First-principles data

According to transition-state theory on HSE06-D3(BJ)//r2SCAN+rVV10 (no better than guessing on published processes), the initial uptake of bis(ethylcyclopentadienyl)ruthenium after the inhibitor acetic acid (100 Pa; a layer with a one-molecule gap in each cell wherever it stays, which leaves SiOCH with none) on model native CuO_x surface (Cu2O(100), 5.6 bridge-bonded OH per nm²) relative to a model SiOCH surface (methylated amorphous SiO2, 2.8 Si-CH3 and 1.4 OH per nm²) (P_prec = 10 Pa) (remark: r2SCAN+rVV10 missed its lab check on sticking probabilities; first steps on ideal surfaces, not a film's selectivity; one patch of a glass that a learned potential made; the limits are for a further step that takes 1 s or no time; the slab may have a lower form; this approach missed its lab check on selectivity; uptake on SiOCH may be too high; uptake on oxidised Cu may be too low) has a lower bound on log10 of the oxidized Cu:SiOCH uptake-rate ratio at 150 °C of -2.2 and an upper bound on log10(rox-Cu/r_SiOCH) at 150 °C of 1.1.